According to HSE06+D3, C$_{6}$H$_{14}$N$_{2}$ (space group P2$_{1}$/c, No. 14) ((001)-plane biaxial strain: +2.25%) has a computed minimum direct band gap of 5.828 eV and a harmonic mean of the directional hole effective masses of 2.180 m₀.
According to GLLB-SC, GeHg$_{2}$Se$_{4}$ (space group I-42m, No. 121) has an effective mass of electrons of 0.12 m₀.
According to r2SCAN, LaSn (space group Cmcm) (+1.5% shear strain between [100] and [010]) has a mean NN distance of 3.186 Å, a smallest first-neighbour distance of lanthanum of 3.331 Å and a longest La–X distance (X = first-shell neighbor) of 3.623 Å.
According to rev-vdW-DF2, Pt$_{3}$Se$_{6}$Te$_{2}$Zr (space group P3m1, No. 156) has an electronic density of states near the Fermi level (within about 0.4 eV) of 0.331 states/eV per atom.
According to PBEsol, AlFe$_{3}$Pt$_{12}$ (space group P4/mmm, No. 123) ((001)-plane biaxial strain: +2.25%) has a mean atomic volume of 14.6 A^3/atom.
According to PBEsol, Pt$_{4}$W (space group I4/m, No. 87) ((110)-plane biaxial strain: +1.2%) has a mean atomic volume of 15.2 A^3/atom.
At the r2SCAN+D3(BJ) level, C$_{5}$H$_{5}$FIN (space group P2$_{1}$/m, No. 11) (3 GPa) shows a mean atomic volume of 11.1 A^3/atom.
According to HSE06, BrCl$_{2}$Rb (space group R-3m, No. 166) ((0001)-plane biaxial strain: +2%) has a mean atomic volume of 33.3 A^3/atom.
At the rev-vdW-DF2 level, Al$_{2}$SSe (space group P-3m1, No. 164) (remark: without LO-TO splitting) shows a top zone-centre optical mode of 467 cm^-1.
At the LDA level, Mn2AgSnS4 (space group I-4) shows a net spin moment of 0.00 μB/atom.
At the r2SCAN+rVV10 level, B$_{2}$FeIrY (space group I-4m2, No. 119) shows a mean atomic volume of 13.2 A^3/atom.
According to PBEsol, AsGe$_{2}$Mg$_{2}$P$_{3}$ (space group C2, No. 5) has a lowest optical-branch frequency at the BZ center (negative for an imaginary mode) of 86.45 cm^-1.